First-principles data

| Crystal | Functional | Remark | Hirshfeld charge on Pt in the product [e] |
|---|---|---|---|
| gas-phase reaction of Pt(CH2CHCH2)2 with HCl giving the oxidative-addition product PtH(CH2CHCH2)2Cl | ωB97X-D3(BJ) | a species has a lower, rearranged form | 0.45 |